Q: What does BEEF-vdW give for a (001) slab of K2IrO4 (space group C2/m) (thickness t = 5.8 Å) (remark: doubtful: it includes the strain energy of another functional's geometry)?
A: The surface energy is 0.45 J/m2.